amorphous Al2O3 film on amorphous InGaZn4O7, O atom (bonded to 1 Ga at 1.89 Å and 3 Zn at 1.91 to 2.08 Å; 2.9 Å from the defect's centre; 3.8 Å into the amorphous InGaZn4O7 from the interface) at an O vacancy (charge 0; 1.0 Å into the amorphous InGaZn4O7 from the interface) in a stack by PBEsol ΔSCF on HSE06 geometries (remark: atoms' shifts narrowly missed their lab check; one small model of the interface; includes a wider rearrangement of the stack; atoms move off their sites) => O 1s BE shift (reference: mean peak position inside the amorphous InGaZn4O7, defect absent) 0.47 eV, initial-state (IS) core-level shift ΔEIS of O 1s, with the mean binding energy inside the defect-free amorphous InGaZn4O7 taken as zero 0.33 eV, ΔBE(O 1s), final-state component, w.r.t. avg. BE inside defect-free a-InGaZn4O7 0.14 eV
TiO2 (anatase) (001) surface, clean before treatment, with O loss of 7.0 atoms/nm² compensated by 2 Br per lost O, removal of one surface atom as TiBr4(g), 1.28 nm² cell by HSE06//r2SCAN+rVV10 (remark: not checked against measurements; a rebuilt layer, which a real surface needn't reach; an upper bound; the starting surface has a lower form) => lowest removal energy found among the sites, with any ligands supplied by the surface -1.11 eV